Calculated properties

crystal  space group  case  functional  remark  mean distance from the Na site to its 4 nearest neighbours [Å]
NaInO2 (sodium indium oxide)  P4mm, No. 99  on the lattice of CuInO2  PBE  doubtful  2.392